the aqueous species Sn(C<sub>2</sub>H<sub>3</sub>N<sub>3</sub>)<sub>2</sub>(H<sub>2</sub>O)<sub>3</sub>²⁺ (roughly square pyramidal, singlet, ligand bound by 2 ring N, protonated at ring N ×2; ligand, in any protonation state: 1,2,4-triazole) was studied in ωB97M-V/SMD//B3LYP-D4 with no outer waters, where its intrinsic atomic orbital charge on Sn equals 1.12 e, its mean intrinsic atomic orbital charge per 1,2,4-triazole ligand equals 0.32 e, its mean intrinsic atomic orbital charge per water ligand equals 0.08 e and its intrinsic atomic orbital charge on the most positive H equals 0.427 e.